## reaction Rh(hfac)* + O* → Rh* + CF3C(O)2CHC(CF3)O* on Rh(111), hfac: hexafluoroacetylacetonate
rev-vdW-DF2 results
remark: the saddle is only one stage's, and another may be higher; DFT didn't follow the whole path
Rh-O distance in the transition state (breaking bond): 2.10 Å
C-O distance in the transition state (forming bond): 1.81 Å
magnitude of the transition state's imaginary frequency (rigid slab): 298 cm-1
net Bader charge on the adsorbate in the transition state: -0.89 e
zero-point correction to the forward barrier: -0.02 eV